{"compound": "the gas-phase reaction Si(CH3)3(OCH3) + Si(OH)2(OSiH3)2 → Si(CH3)3(OSi(OH)(OSiH3)2) + CH3OH", "system": "second reactant: a molecular model of a geminal silanol; surface modeled: silica", "method": "ωB97X-D3(BJ)", "length of the first reactant's silicon–oxygen bond undergoing reaction [angstrom]": 1.66, "MBO of the reacting Si–O bond in reactant 1": 1.12, "q_Hirshfeld(Si) in the first reactant [e]": 0.43, "reacting H-O bond distance in reactant 2 [angstrom]": 0.96, "Mayer's bond order for the reacting hydrogen-oxygen bond in the second-listed reactant": 0.93}
{"compound": "the second transition state in the aqueous cleavage of the Si-O bond of Si(OH)-O at a corner of the prism Si6O9, on the edge between its two triangles, whose other corners bear H (a cluster model of SiO2) by water (helped by H3PO4)", "system": "3 further explicit waters, etchant at 1 mol/L, associative path; at this point: 2 H transfers", "method": "B3LYP-D4/C-PCM", "Si-O bond distance (bond to the leaving group) [angstrom]": 1.674, "absolute value of the imaginary frequency [cm⁻¹]": 417}
{"compound": "the third transition state in the aqueous cleavage of the Si-O bond of Si-OH at a corner of the cage Si4O6, whose other corners bear H (a cluster model of SiO2) by HF2⁻", "system": "3 further explicit waters, etchant at 1 mol/L, associative path; at this point: Si-O breaks and H transfer", "method": "B3LYP-D4/C-PCM", "Si-O bond distance (bond to the leaving group) [angstrom]": 2.770, "absolute value of the imaginary frequency [cm⁻¹]": 96}
{"compound": "the third transition state in the aqueous cleavage of the Si-O bond of Si(OH)3-OAl(OH)2(H2O) (a cluster model of a silicate of Al) by HF with H3O⁺", "system": "3 further explicit waters, etchant at 1 mol/L, its parts already together, associative path; at this point: Si-O breaks", "method": "B3LYP-D4/C-PCM", "Si-O bond distance (bond to the leaving group) [angstrom]": 2.318, "absolute value of the imaginary frequency [cm⁻¹]": 111}
{"compound": "first transition state in the aqueous cleavage of the Si-O bond of Si(OH)3-OSiH3 (a cluster model of SiO2) by water (helped by NH4⁺)", "system": "3 further explicit waters, etchant at 1 mol/L, associative path; at this point: Si-O forms and H transfer", "method": "B3LYP-D4/C-PCM", "Si-O bond distance (bond to the leaving group) [angstrom]": 1.723, "absolute value of the imaginary frequency [cm⁻¹]": 542, "incipient Si–O bond length [angstrom]": 1.893, "entering group–reaction centre–leaving group angle [deg]": 178}
{"compound": "the second intermediate in the aqueous cleavage of the Si-O bond of SiF3-OSiH3 (a cluster model of SiO2) by water (helped by NH3)", "system": "3 further explicit waters, etchant at 1 mol/L, associative path; at this point: adduct", "method": "B3LYP-D4/C-PCM", "Si-O bond distance (bond to the leaving group) [angstrom]": 1.678}
{"compound": "third transition state in the aqueous cleavage of the Si-O bond of Si(OH)2F-OSi(OH)3 (a cluster model of SiO2) by water", "system": "3 further explicit waters, in pure water, associative path; at this point: H transfer", "method": "B3LYP-D4/C-PCM", "Si-O bond distance (bond to the leaving group) [angstrom]": 1.843, "absolute value of the imaginary frequency [cm⁻¹]": 539}
{"compound": "first transition state in the aqueous cleavage of the Si-O bond of Si(CH3)3-OSi(OH)3 (a cluster model of a silylated oxide or low-k film) by acetic acid", "system": "3 further explicit waters, etchant at 1 mol/L, associative path; at this point: Si-O forms and 2 H transfers", "method": "B3LYP-D4/C-PCM", "Si-O bond distance (bond to the leaving group) [angstrom]": 1.820, "absolute value of the imaginary frequency [cm⁻¹]": 61, "incipient Si–O bond length [angstrom]": 2.262, "entering group–reaction centre–leaving group angle [deg]": 173}